Formula & Symmetry & System & Functional & Calculated E$_{g}$ [eV] \\
\hline
PtNiSe4 & P2/m & on the lattice of PtNiS4 & HSE06+D3(BJ) & 0.0 \\